Q: What does r²SCAN+rVV10 give for BaBi₄In (F4̄3m)?
A: The formation energy from the elements is -0.3 eV atom⁻¹.

Q: What does DFT (r2SCAN) give for TiVCP (P-6m2)?
A: The formation energy from the elements is -1.0 eV atom⁻¹.

Task: estimate the r²SCAN+U+rVV10 result for Cl₆Cs₂MnPb (Fm3̄m).
Answer: formation energy from the elements -1.9 eV atom⁻¹

Q: What does DFT (r2SCAN) give for Au₂Mg₂YZn₂ (R3̄m)?
A: The formation energy from the elements is -0.5 eV atom⁻¹.

Task: estimate the DFT (r2SCAN) result for PdPt4Sb2 (P4/mmm).
Answer: formation energy from the elements -0.3 eV atom⁻¹

Q: What does DFT (r2SCAN) give for Gd₄O₄Se₄V (C2/m)?
A: The formation energy from the elements is -2.8 eV atom⁻¹.

Task: estimate the DFT (r2SCAN) result for Ti5Al (P-62m).
Answer: formation energy from the elements -0.2 eV atom⁻¹

Q: What does DFT (r2SCAN) give for Hf₂RuV₃ (R3̄m)?
A: The formation energy from the elements is -0.3 eV atom⁻¹.

Q: What does r²SCAN+rVV10 give for NpRbS₃ (Pm3̄m)?
A: The formation energy from the elements is -1.5 eV atom⁻¹.

Q: What does DFT (r2SCAN) give for Y3PdAu2In3 (P-62m)?
A: The formation energy from the elements is -0.9 eV atom⁻¹.

Task: estimate the r²SCAN+rVV10 result for C₁₈H₁₅FN₂O₂ (P1̄).
Answer: formation energy from the elements -0.1 eV atom⁻¹

Q: What does r²SCAN+rVV10 give for Cs₂GeSTe₂ (C2/m)?
A: The formation energy from the elements is -0.9 eV atom⁻¹.

Q: What does DFT (r2SCAN) give for GdSi₂ (I4₁/amd)?
A: The formation energy from the elements is -0.6 eV atom⁻¹.

Q: What does DFT (r2SCAN) give for InPtRhSc (I4̄m2)?
A: The formation energy from the elements is -1.0 eV atom⁻¹.

Task: estimate the DFT (r2SCAN) result for CaAu10Al2 (Fmmm).
Answer: formation energy from the elements -0.4 eV atom⁻¹

Q: What does r²SCAN+U give for FeO₂₄Sb₃V₆ (R3)?
A: The formation energy from the elements is -2.1 eV atom⁻¹.